First-principles data

Calculations on Pd3Ni3Ge2Si (P-62m) with r²SCAN yield an unscreened plasma energy of the conduction electrons of 3.89 eV, a lowest of the three principal unscreened plasma energies of 3.75 eV, a ħω of the lowest plasmon of 18.22 eV, a quasi-static Q_LSPR (−ε1/ε2) at 633 nm of 0.02, an absorptance averaged over the solar spectrum in the opaque limit of 44 % and a visible light transmittance of a 10 nm film of 24 %.
With r²SCAN, we obtain for SrMgAu11 (C2/m) an unscreened plasma energy of the conduction electrons of 5.22 eV, a lowest of the three principal unscreened plasma energies of 4.70 eV, a quasi-static Q_LSPR (−ε1/ε2) at 633 nm of 1.1, an absorptance averaged over the solar spectrum in the opaque limit of 29 %, a visible light transmittance of a 10 nm film of 37 % and a spectral width of the hyperbolic regime of 0.00 eV.
With r²SCAN, we obtain for ZnPtNb2 (Pmmm) an unscreened plasma energy of the conduction electrons of 5.87 eV, a lowest of the three principal unscreened plasma energies of 5.21 eV, a ħω of the lowest plasmon of 14.67 eV, a quasi-static Q_LSPR (−ε1/ε2) at 633 nm of 0.04, an absorptance averaged over the solar spectrum in the opaque limit of 37 % and a visible light transmittance of a 10 nm film of 21 %.
With r²SCAN, we obtain for cubic Al3Ti an unscreened plasma energy of the conduction electrons of 5.99 eV, a ħω of the lowest plasmon of 16.77 eV, an absorptance averaged over the solar spectrum in the opaque limit of 41 %, a visible light transmittance of a 10 nm film of 25 % and an average imaginary part of the interband relative permittivity (800–2500 nm) of 25.
With r²SCAN, we obtain for HfTiRu2 (Fm-3m) an unscreened plasma energy of the conduction electrons of 3.30 eV, a ħω of the lowest plasmon of 10.45 eV, an absorptance averaged over the solar spectrum in the opaque limit of 45 %, a visible light transmittance of a 10 nm film of 15 % and an average imaginary part of the interband relative permittivity (800–2500 nm) of 24.
With r²SCAN, we obtain for GaFeNi2 (P4/mmm) an unscreened plasma energy of the conduction electrons of 5.34 eV, a ħω of the lowest plasmon of 17.44 eV, a quasi-static Q_LSPR (−ε1/ε2) at 633 nm of 0.09, an absorptance averaged over the solar spectrum in the opaque limit of 38 %, a visible light transmittance of a 10 nm film of 19 % and a spectral width of the hyperbolic regime of 0.00 eV.
With r²SCAN+rVV10, we obtain for Ag2TlTeBr8 (P2/m) an unscreened plasma energy of the conduction electrons of 1.81 eV, a lowest of the three principal unscreened plasma energies of 0.16 eV, a ħω of the lowest plasmon of 14.76 eV, an interband transition threshold of 0.58 eV, an absorptance averaged over the solar spectrum in the opaque limit of 71 % and a visible light transmittance of a 10 nm film of 54 %.
With r²SCAN, we obtain for Ba2Ag3Zn4Al (P-4m2) an unscreened plasma energy of the conduction electrons of 3.97 eV, a lowest of the three principal unscreened plasma energies of 3.14 eV, a ħω of the lowest plasmon of 9.29 eV, a quasi-static Q_LSPR (−ε1/ε2) at 633 nm of 1.1, an absorptance averaged over the solar spectrum in the opaque limit of 30 % and a visible light transmittance of a 10 nm film of 32 %.
With r²SCAN, we obtain for AuMgSrGe2 (I-4m2) an unscreened plasma energy of the conduction electrons of 4.52 eV, a ħω of the lowest plasmon of 13.47 eV, an absorptance averaged over the solar spectrum in the opaque limit of 51 %, a visible light transmittance of a 10 nm film of 33 %, a spectral width of the hyperbolic regime of 0.00 eV and an average imaginary part of the interband relative permittivity (800–2500 nm) of 12.
Calculations on Ga3Rh4Hf (P4/mmm) with r²SCAN yield an unscreened plasma energy of the conduction electrons of 4.23 eV, a lowest of the three principal unscreened plasma energies of 3.36 eV, a ħω of the lowest plasmon of 18.87 eV, an absorptance averaged over the solar spectrum in the opaque limit of 49 %, a visible light transmittance of a 10 nm film of 25 % and a spectral width of the hyperbolic regime of 0.00 eV.
Calculations on Pd2NbGe3 (Pmc2_1) with r²SCAN yield an unscreened plasma energy of the conduction electrons of 3.64 eV, a lowest of the three principal unscreened plasma energies of 2.29 eV, a ħω of the lowest plasmon of 18.47 eV, an absorptance averaged over the solar spectrum in the opaque limit of 45 %, a visible light transmittance of a 10 nm film of 23 % and a spectral width of the hyperbolic regime of 0.00 eV.
Calculations on InIr8 (I4/mmm) with r²SCAN yield an unscreened plasma energy of the conduction electrons of 4.26 eV, a lowest of the three principal unscreened plasma energies of 3.85 eV, a quasi-static Q_LSPR (−ε1/ε2) at 633 nm of 0.42, an absorptance averaged over the solar spectrum in the opaque limit of 27 %, a visible light transmittance of a 10 nm film of 13 % and a spectral width of the hyperbolic regime of 0.00 eV.
Calculations on GaZn4Ba5 (P4/mmm) with r²SCAN yield an unscreened plasma energy of the conduction electrons of 4.12 eV, a lowest of the three principal unscreened plasma energies of 3.50 eV, a ħω of the lowest plasmon of 3.57 eV, a photon-energy span of the clear window above the plasmon of 0.00 eV, a quasi-static Q_LSPR (−ε1/ε2) at 633 nm of 0.39 and an absorptance averaged over the solar spectrum in the opaque limit of 35 %.
With r²SCAN, we obtain for Ga5CoY (P4/mmm) an unscreened plasma energy of the conduction electrons of 4.76 eV, a lowest of the three principal unscreened plasma energies of 3.64 eV, a ħω of the lowest plasmon of 14.85 eV, an absorptance averaged over the solar spectrum in the opaque limit of 41 %, a visible light transmittance of a 10 nm film of 15 % and a spectral width of the hyperbolic regime of 0.00 eV.
Calculations on Sn5AsTe4 (I4) with r²SCAN+rVV10 yield an unscreened plasma energy of the conduction electrons of 4.08 eV, a lowest of the three principal unscreened plasma energies of 3.47 eV, a ħω of the lowest plasmon of 15.03 eV, a quasi-static Q_LSPR (−ε1/ε2) at 633 nm of 0.46, an absorptance averaged over the solar spectrum in the opaque limit of 34 % and a visible light transmittance of a 10 nm film of 12 %.
Calculations on Bi2MgSc (R3m) with r²SCAN+rVV10 yield an unscreened plasma energy of the conduction electrons of 4.38 eV, a lowest of the three principal unscreened plasma energies of 3.44 eV, a ħω of the lowest plasmon of 14.61 eV, an absorptance averaged over the solar spectrum in the opaque limit of 52 %, a visible light transmittance of a 10 nm film of 28 % and a spectral width of the hyperbolic regime of 0.00 eV.